Calculations on cubic MgSc2O4 [#227] with r²SCAN yield a heat of formation of -3.57 eV/atom.